[PBEsol] SrCaTi2O6 (100) surface (I-42m), 10.8 Å film: electron affinity = 3.71 eV